compound	space group	functional	result
Ba₂Ag₇In	P4̄m2	r2SCAN meta-GGA	colour parameter L* 86; a* (CIELAB colour) 1; colour coordinate b* 0.00; chroma in the CIE L*a*b* colour space 1
ZrNi₂B₂	I4/mmm	r2SCAN meta-GGA	reflection dip wavelength λ_dip 400 nm; R at the reflectance dip 40 %